{"formula": "amorphous InGaZnO_x (In/Ga/Zn molar ratio 4/2/3)", "case": "O atom (bonded to 1 In and 2 Ga; 3.27 Å from the defect) at interstitial H (charge +1; as a hydroxyl; nearest metals Zn at 2.5 Å, Zn at 2.7 Å, Zn at 2.8 Å, In at 2.9 Å and Ga at 3.6 Å)", "xc": "DFT (r2SCAN)", "remark": "such values missed their lab check; a learned potential made the glass; the sign means little, as η is near 1", "quadrupole coupling C_Q of ¹⁷O [MHz]": -5.07, "field-gradient asymmetry η": 0.98}
{"formula": "amorphous InGaZnO4 of low density (4.75 g/cm³)", "case": "O atom (bonded to 3 In and 1 Zn at 2.07 to 2.27 Å), defect-free, quenched sample 1", "xc": "r2SCAN with semicore states", "remark": "such values missed their lab check; a learned potential made the glass; the sign means little, as η is near 1", "quadrupole coupling C_Q of ¹⁷O [MHz]": -3.04}
{"formula": "amorphous In2O3", "case": "O atom (neighbours In at 2.07 Å (which has 5 O), In at 2.10 Å (5 O), In at 2.15 Å (7 O), In at 2.31 Å (5 O); 2.66 Å from the defect) at interstitial H (charge -1; as H on metal; nearest metals In at 1.9 Å, In at 2.0 Å, In at 2.8 Å, In at 2.8 Å and In at 3.1 Å)", "xc": "HSE06 on r2SCAN geometries", "remark": "such values missed their lab check; a learned potential made the glass; usually not the lowest form at this charge; includes a lasting rearrangement of the glass", "quadrupole coupling C_Q of ¹⁷O [MHz]": -2.50, "field-gradient asymmetry η": 0.87}
{"formula": "amorphous In-Ga-Zn oxide (In:Ga:Zn = 1:1:4)", "case": "O atom (bonded to 4 Zn; to 3 Zn without the defect; 3.91 Å from the defect) at an O vacancy holding one H (charge -1; as H on metal; the missing O was bonded to 4 Zn; nearest metals Zn at 1.1 Å, Zn at 1.6 Å, Zn at 2.2 Å, Zn at 3.2 Å and Zn at 3.3 Å)", "xc": "DFT (r2SCAN)", "remark": "such values missed their lab check; a learned potential made the glass; metals trap two of the electrons, and in HSE06 such forms are almost never as stable as charge +1; includes a lasting rearrangement of the glass", "quadrupole coupling C_Q of ¹⁷O [MHz]": 1.34, "field-gradient asymmetry η": 0.61}
{"formula": "amorphous In-Ga-Zn oxide (In:Ga:Zn = 2:3:1)", "case": "O atom (bonded to 2 In and 1 Ga; 1.64 Å from the defect) at interstitial H (charge -1; as a hydroxyl; nearest metals Zn at 2.5 Å, Ga at 2.6 Å, In at 2.8 Å, In at 2.9 Å and In at 3.0 Å)", "xc": "DFT (r2SCAN)", "remark": "such values missed their lab check; a learned potential made the glass; metals trap two of the electrons, and in HSE06 such forms are almost never as stable as charge +1; includes a lasting rearrangement of the glass", "quadrupole coupling C_Q of ¹⁷O [MHz]": 3.64, "field-gradient asymmetry η": 0.52}
{"formula": "a-InGaO (In:Ga = 1:1)", "case": "O atom (bonded to 1 In and 2 Ga; 1.64 Å from the defect) at interstitial H (charge +1; as a hydroxyl; nearest metals Ga at 2.3 Å, Ga at 2.3 Å, Ga at 2.5 Å, Ga at 2.9 Å and In at 3.2 Å)", "xc": "LAK on r2SCAN geometries", "remark": "such values missed their lab check; a learned potential made the glass", "quadrupole coupling C_Q of ¹⁷O [MHz]": -4.59}
{"formula": "a-InZnO (In:Zn = 1:3)", "case": "O atom (bonded to 2 In and 2 Zn; 2.70 Å from the defect) at an O vacancy holding two H (charge 0; as two H on metals; the missing O was bonded to 1 In and 3 Zn; nearest metals Zn at 2.1 Å, Zn at 2.1 Å, Zn at 2.3 Å, In at 2.3 Å and Zn at 3.2 Å)", "xc": "DFT (r2SCAN)", "remark": "such values missed their lab check; a learned potential made the glass", "quadrupole coupling C_Q of ¹⁷O [MHz]": 3.73, "field-gradient asymmetry η": 0.74}
{"formula": "a-InGaO (In:Ga = 3:1)", "case": "O atom (bonded to 3 In and 1 Ga; to 2 In and 1 Ga without the defect; 3.60 Å from the defect) at an O vacancy holding one H (charge -1; as H on metal; the missing O was bonded to 4 In; nearest metals Ga at 1.6 Å, In at 2.2 Å, In at 2.3 Å, In at 2.6 Å and In at 3.7 Å)", "xc": "HSE06 on r2SCAN geometries", "remark": "such values missed their lab check; a learned potential made the glass; it may ionize in a larger cell; metals trap two of the electrons, and in HSE06 such forms are almost never as stable as charge +1", "quadrupole coupling C_Q of ¹⁷O [MHz]": -2.49}
{"formula": "amorphous In-Ga-Zn oxide (In:Ga:Zn = 1:3:2)", "case": "O atom (bonded to 2 Ga and 1 Zn at 1.83 to 2.03 Å) (the higher in coupling of 2 such), defect-free, quenched sample 1", "xc": "LAK on r2SCAN geometries", "remark": "such values missed their lab check; a learned potential made the glass", "quadrupole coupling C_Q of ¹⁷O [MHz]": 4.95}
{"formula": "amorphous form of Ga2O3", "case": "O atom (bonded to 3 Ga; 2.85 Å from the defect) at an O vacancy holding one H (charge -1; as H on metal; the missing O was bonded to 3 Ga; nearest metals Ga at 1.8 Å, Ga at 1.9 Å, Ga at 2.4 Å, Ga at 3.3 Å and Ga at 3.6 Å)", "xc": "DFT (r2SCAN)", "remark": "such values missed their lab check; a learned potential made the glass; metals trap two of the electrons, and in HSE06 such forms are almost never as stable as charge +1", "quadrupole coupling C_Q of ¹⁷O [MHz]": 5.02, "field-gradient asymmetry η": 0.57}
{"formula": "amorphous InGaZnO_x (In/Ga/Zn molar ratio 5/1/3)", "case": "O atom (bonded to 3 In and 1 Zn; 2.77 Å from the defect) (the 3rd highest in coupling of 3 such) at interstitial H (charge -1; as H on metal; nearest metals In at 2.0 Å, In at 2.0 Å, Zn at 2.4 Å, Zn at 2.8 Å and In at 3.6 Å)", "xc": "DFT (r2SCAN)", "remark": "such values missed their lab check; a learned potential made the glass; usually not the lowest form at this charge", "quadrupole coupling C_Q of ¹⁷O [MHz]": -2.48, "field-gradient asymmetry η": 0.82}
{"formula": "amorphous InGaZnO_x (In/Ga/Zn molar ratio 1/3/6)", "case": "O atom (bonded to 1 In, 1 Ga and 1 Zn; 2.43 Å from the defect) at interstitial H (charge -1; as H on metal; nearest metals Zn at 1.6 Å, Zn at 1.7 Å, Ga at 2.3 Å, Zn at 2.9 Å and Zn at 3.0 Å)", "xc": "DFT (r2SCAN)", "remark": "such values missed their lab check; a learned potential made the glass; usually not the lowest form at this charge", "quadrupole coupling C_Q of ¹⁷O [MHz]": 5.50, "field-gradient asymmetry η": 0.25}
{"formula": "amorphous InGaZnO_x (In/Ga/Zn molar ratio 3/1/1)", "case": "O atom (bonded to 4 In; 2.49 Å from the defect) at an O vacancy (charge +2; the missing O was bonded to 4 In; nearest metals In at 2.3 Å, In at 2.4 Å, In at 2.5 Å, In at 2.6 Å and In at 3.6 Å)", "xc": "DFT (r2SCAN)", "remark": "such values missed their lab check; a learned potential made the glass", "quadrupole coupling C_Q of ¹⁷O [MHz]": -1.45, "field-gradient asymmetry η": 0.71}
{"formula": "amorphous InGaZnO_x (In/Ga/Zn molar ratio 3/1/2)", "case": "O atom (bonded to 1 In, 1 Ga and 1 Zn; 3.55 Å from the defect) at interstitial H (charge -1; as a hydroxyl; nearest metals Zn at 2.2 Å, In at 2.5 Å, In at 2.7 Å, Ga at 3.3 Å and Ga at 3.3 Å)", "xc": "LAK on r2SCAN geometries", "remark": "such values missed their lab check; a learned potential made the glass; the structure isn't a minimum in HSE06; it may ionize in a larger cell; metals trap two of the electrons, and in HSE06 such forms are almost never as stable as charge +1; includes a lasting rearrangement of the glass", "quadrupole coupling C_Q of ¹⁷O [MHz]": 4.28}
{"formula": "amorphous In-Ga-Zn oxide (In:Ga:Zn = 5:1:6)", "case": "O atom (bonded to 2 In, 1 Ga and 1 Zn; 3.15 Å from the defect) at an O vacancy (charge 0; the missing O was bonded to 4 In; nearest metals In at 1.5 Å, In at 2.1 Å, In at 2.2 Å, In at 2.6 Å and Zn at 3.7 Å)", "xc": "DFT (r2SCAN)", "remark": "such values missed their lab check; a learned potential made the glass; the sign means little, as η is near 1", "quadrupole coupling C_Q of ¹⁷O [MHz]": 2.02, "field-gradient asymmetry η": 0.99}
{"formula": "a-InZnO (In:Zn = 5:1)", "case": "O atom (bonded to 4 In; 3.08 Å from the defect) at interstitial H (charge -1; as H on metal; nearest metals In at 1.9 Å, In at 1.9 Å, Zn at 2.8 Å, Zn at 2.9 Å and In at 3.1 Å)", "xc": "HSE06 on r2SCAN geometries", "remark": "such values missed their lab check; a learned potential made the glass; usually not the lowest form at this charge; includes a lasting rearrangement of the glass", "quadrupole coupling C_Q of ¹⁷O [MHz]": 3.06}